Heusler NbNi$_{2}$Ga was studied in HSE06, where its density of states N(E) averaged over approximately E$_{F}$ ± 0.2 eV equals 0.364 states/eV per atom and its average band velocity magnitude at E$_{F}$ equals 4.942 10⁵ m/s.
Within PBEsol, Cu3 Sr1 Zn2 (#191) is found to have a volume of 16.3 Å3/atom.
wurtzite ZnTe (-0.75% [11$\bar{2}$0] uniaxial strain) was studied in PET-OMat-S (machine-learned potential), where its strain energy E$_{s}$ equals 0.290 meV/atom and its uniaxial stress (tension positive) equals -0.426 GPa.
Within PBEsol, Al2 Sr1 Te4 (#125) ((110) plane strained biaxially by -2%) (remark: doubtful) is found to have a static dielectric constant of 11.7.
La2 S1 Se3 Tl2 (#156) was studied in PET-OMAD-S (machine-learned potential), where its isotropic shear modulus μ (Hill approximation) equals 8.66 GPa, its E$_{Hill}$ equals 24.16 GPa, its second-order elastic constant C$_{11}$ equals 46.22 GPa, its second-order elastic constant C$_{12}$ equals 39.80 GPa, its second-order elastic constant C$_{13}$ equals 30.03 GPa and its second-order elastic constant C$_{33}$ equals 52.13 GPa.
Al1 Mn1 (#63) was studied in PET-OMat-S (machine-learned potential), where its volume equals 13.7 Å3/atom.
Within DD-r²SCANH, CsRbAu2O4 (Amm2) is found to have a calculated energy gap of 4.85 eV.
Within r2SCAN, Cd2MgS2Te (P3m1) is found to have a formation energy from the elements of -0.93 eV atom⁻¹.